DFT results

K2NbVS4 in P-6m2 / SevenNet-0 (machine-learned potential) / elastic constant C44: 30.57 GPa / Poisson's ratio (Hill average): 0.255 / longitudinal speed of sound in a polycrystal: 5.308 km/s / transverse speed of sound in a polycrystal: 3.043 km/s / elastic Debye temperature: 369.8 K
MnRu3Al2 in P4/mmm / SevenNet-l3i5 (machine-learned potential) (remark: not the ground state) / elastic constant C44: 83.05 GPa / Poisson's ratio (Hill average): 0.334 / longitudinal speed of sound in a polycrystal: 6.193 km/s / transverse speed of sound in a polycrystal: 3.096 km/s / elastic Debye temperature: 435.4 K
In4B3P6Sb in R3m / r²SCAN / elastic constant C44: 39.43 GPa / Poisson's ratio (Hill average): 0.284 / Vickers hardness (empirical estimate): 6.169 GPa / longitudinal speed of sound in a polycrystal: 5.418 km/s / transverse speed of sound in a polycrystal: 2.975 km/s / elastic Debye temperature: 360.5 K
TiPt4Al3 in P4/mmm / PET-OMat-S (machine-learned potential) / elastic constant C44: 70.89 GPa / Poisson's ratio (Hill average): 0.397
Y3TiO in Pm-3m, cell parameters taken from Y3ZrO / r²SCAN / elastic constant C44: 59.81 GPa / largest spin moment on one atom: 1.394 μB / Poisson's ratio (Hill average): 0.260 / longitudinal speed of sound in a polycrystal: 5.085 km/s / transverse speed of sound in a polycrystal: 2.897 km/s / elastic Debye temperature: 338.4 K
BaMg2Ag3 in P4/mmm / PBEsol / elastic constant C44: 27.10 GPa / Poisson's ratio (Hill average): 0.321
HfTi3C3Si in R3m / MACE-MPA-0 (machine-learned potential) / elastic constant C44: 112.1 GPa / Poisson's ratio (Hill average): 0.237 / longitudinal speed of sound in a polycrystal: 7.271 km/s / transverse speed of sound in a polycrystal: 4.270 km/s / elastic Debye temperature: 608.9 K
Ta5W4 in I4/mmm / PET-OMat-S (machine-learned potential) / elastic constant C44: 64.85 GPa / Poisson's ratio (Hill average): 0.363 / longitudinal speed of sound in a polycrystal: 4.251 km/s / transverse speed of sound in a polycrystal: 1.972 km/s / elastic Debye temperature: 256.1 K
NaBrI6 in R-3m / PET-OMat-S (machine-learned potential) / elastic constant C44: 10.39 GPa / Poisson's ratio (Hill average): 0.331 / longitudinal speed of sound in a polycrystal: 2.189 km/s / transverse speed of sound in a polycrystal: 1.101 km/s / elastic Debye temperature: 100.5 K
NbCo3Al2 in P4/mmm / MACE-MPA-0 (machine-learned potential) / elastic constant C44: 102.0 GPa / Poisson's ratio (Hill average): 0.288 / longitudinal speed of sound in a polycrystal: 6.631 km/s / transverse speed of sound in a polycrystal: 3.616 km/s / elastic Debye temperature: 516.2 K
RaSb2O6 in P-31m / PET-MAD-S 1.6 (machine-learned potential) / elastic constant C44: 42.73 GPa / Poisson's ratio (Hill average): 0.289 / longitudinal speed of sound in a polycrystal: 4.769 km/s / transverse speed of sound in a polycrystal: 2.599 km/s / elastic Debye temperature: 339.3 K
Ti6C in P-31m / MACE-MPA-0 (machine-learned potential) / elastic constant C44: 39.60 GPa / Poisson's ratio (Hill average): 0.356 / longitudinal speed of sound in a polycrystal: 6.435 km/s / transverse speed of sound in a polycrystal: 3.044 km/s / elastic Debye temperature: 408.9 K
Sr2BiI in R-3m / MACE-MPA-0 (machine-learned potential) / elastic constant C44: 12.25 GPa / Poisson's ratio (Hill average): 0.218 / longitudinal speed of sound in a polycrystal: 2.602 km/s / transverse speed of sound in a polycrystal: 1.563 km/s / elastic Debye temperature: 148.7 K
Pt3AuBi8 in R-3 / PET-MAD-S 1.6 (machine-learned potential) / elastic constant C44: 29.57 GPa / Poisson's ratio (Hill average): 0.348 / longitudinal speed of sound in a polycrystal: 3.055 km/s / transverse speed of sound in a polycrystal: 1.476 km/s / elastic Debye temperature: 165.9 K
MgB2SiN4 in I-42m / SevenNet-0 (machine-learned potential) / elastic constant C44: 183.9 GPa / Poisson's ratio (Hill average): 0.270 / longitudinal speed of sound in a polycrystal: 12.00 km/s / transverse speed of sound in a polycrystal: 6.741 km/s / elastic Debye temperature: 1106 K
Fe5Pb in P-3m1 / PET-OMat-S (machine-learned potential) / elastic constant C44: 47.50 GPa / Poisson's ratio (Hill average): 0.331 / longitudinal speed of sound in a polycrystal: 4.096 km/s / transverse speed of sound in a polycrystal: 2.057 km/s / elastic Debye temperature: 287.1 K
Cs2ZnCdAs2 in P-4m2 / PET-OMat-S (machine-learned potential) / elastic constant C44: 4.75 GPa / Poisson's ratio (Hill average): 0.231 / longitudinal speed of sound in a polycrystal: 2.204 km/s / transverse speed of sound in a polycrystal: 1.304 km/s / elastic Debye temperature: 135.1 K
PdCuO2 in R-3m / PET-OMat-S (machine-learned potential) / elastic constant C44: 30.08 GPa / Poisson's ratio (Hill average): 0.380 / longitudinal speed of sound in a polycrystal: 5.278 km/s / transverse speed of sound in a polycrystal: 2.321 km/s / elastic Debye temperature: 346.3 K
Hf2RuAl3 in P6_3/mmc / PET-OMat-S (machine-learned potential) / elastic constant C44: 104.4 GPa / Poisson's ratio (Hill average): 0.240 / longitudinal speed of sound in a polycrystal: 5.340 km/s / transverse speed of sound in a polycrystal: 3.124 km/s / elastic Debye temperature: 402.3 K
Cd7STe6 in R3m / PET-OMAD-S (machine-learned potential) / elastic constant C44: 12.10 GPa / Poisson's ratio (Hill average): 0.348 / longitudinal speed of sound in a polycrystal: 3.234 km/s / transverse speed of sound in a polycrystal: 1.560 km/s / elastic Debye temperature: 163.1 K
YGeTaO6 in P-31c, cell parameters taken from YTiTaO6 / SevenNet-l3i5 (machine-learned potential) / elastic constant C44: 65.44 GPa / Poisson's ratio (Hill average): 0.295 / longitudinal speed of sound in a polycrystal: 6.007 km/s / transverse speed of sound in a polycrystal: 3.240 km/s / elastic Debye temperature: 460.6 K
MgZn3S4 in P-43m / HISS / elastic constant C44: 44.77 GPa / Poisson's ratio (Hill average): 0.315 / longitudinal speed of sound in a polycrystal: 5.773 km/s / transverse speed of sound in a polycrystal: 2.999 km/s / elastic Debye temperature: 366.4 K
La2CoAuC in P4/mmm / PBEsol / elastic constant C44: 23.74 GPa / Poisson's ratio (Hill average): 0.326 / longitudinal speed of sound in a polycrystal: 4.219 km/s / transverse speed of sound in a polycrystal: 2.146 km/s / elastic Debye temperature: 262.7 K
YPd2Sn2 in P4/nmm / PET-OMat-S (machine-learned potential) / elastic constant C44: 19.31 GPa / Poisson's ratio (Hill average): 0.417 / longitudinal speed of sound in a polycrystal: 3.756 km/s / transverse speed of sound in a polycrystal: 1.414 km/s / elastic Debye temperature: 170.4 K
VTe2 in P-3m1 / rVV10 (remark: doubtful: the cell is unstable against strain in DFT) / elastic constant C44: 16.70 GPa / Poisson's ratio (Hill average): 0.381
TiPd7 in P-6m2 / PET-OMat-S (machine-learned potential) / elastic constant C44: 43.09 GPa / Poisson's ratio (Hill average): 0.360 / longitudinal speed of sound in a polycrystal: 4.746 km/s / transverse speed of sound in a polycrystal: 2.218 km/s / elastic Debye temperature: 299.9 K
Cs2MoI6 in P-3m1 / SevenNet-0 (machine-learned potential) / elastic constant C44: 1.14 GPa / Poisson's ratio (Hill average): 0.347 / longitudinal speed of sound in a polycrystal: 1.532 km/s / transverse speed of sound in a polycrystal: 0.741 km/s / elastic Debye temperature: 68.12 K
SnCd3SSe3 in I4mm / MACE-MPA-0 (machine-learned potential) / elastic constant C44: 20.65 GPa / Poisson's ratio (Hill average): 0.307 / longitudinal speed of sound in a polycrystal: 3.723 km/s / transverse speed of sound in a polycrystal: 1.965 km/s / elastic Debye temperature: 227.1 K
MgHgPb2P4 in I-4, cell parameters taken from MgHgSn2P4 / PET-OMAD-S (machine-learned potential) / elastic constant C44: 28.46 GPa / Poisson's ratio (Hill average): 0.370 / longitudinal speed of sound in a polycrystal: 3.876 km/s / transverse speed of sound in a polycrystal: 1.760 km/s / elastic Debye temperature: 202.5 K
Mg2Zn5Se2Te5 in R3m / PET-OMat-S (machine-learned potential) / elastic constant C44: 15.17 GPa / Poisson's ratio (Hill average): 0.313 / longitudinal speed of sound in a polycrystal: 3.711 km/s / transverse speed of sound in a polycrystal: 1.935 km/s / elastic Debye temperature: 209.8 K
La2Pd6In in P-3m1 / SevenNet-0 (machine-learned potential) / elastic constant C44: 16.98 GPa / Poisson's ratio (Hill average): 0.407 / longitudinal speed of sound in a polycrystal: 3.553 km/s / transverse speed of sound in a polycrystal: 1.404 km/s / elastic Debye temperature: 172.7 K
Nb4Zn3 in P6/mmm / PBEsol / elastic constant C44: 83.52 GPa / Poisson's ratio (Hill average): 0.261 / longitudinal speed of sound in a polycrystal: 5.941 km/s / transverse speed of sound in a polycrystal: 3.381 km/s / elastic Debye temperature: 446.8 K